Simulation summary

Crystal & System & Method & Remark & ΔE_B(Zn 2p) with respect to the pristine-film Zn average [eV] \\
\hline
a-Ga-Zn-O (cation ratio Ga:Zn = 1:5) & Zn atom (with a share of the trapped electrons; neighbours O at 2.01, 2.08 and 2.25 Å; nearest metal Zn at 2.52 Å; 2.78 Å from the defect) at interstitial H (charge -1; as a hydroxyl; nearest metals Zn at 2.5 Å, Zn at 2.5 Å, Zn at 2.8 Å, Zn at 2.9 Å and Ga at 3.0 Å) & HSE06 ΔSCF on r2SCAN geometries & not checked against measurements; a learned potential made the glass; metals trap two of the electrons, and in HSE06 such forms are almost never as stable as charge +1; includes a lasting rearrangement of the glass; without the cell's charged background, about 0.2 eV higher per unit of positive charge & 0.61 \\